When Au_Pd in PdNi3GeSi [P3m1, No. 156] (substitution level 1/6) is calculated with DFT (PBEsol), the density of states within about 0.4 eV of the Fermi energy is 0.505 states/eV per atom.
We ran HSE06 hybrid DFT on Pd_Au in Nb6RhAu [Pm-3, No. 200] (substitution level 1/4) and found that its density of states within about 0.4 eV of the Fermi energy is 0.743 states/eV per atom.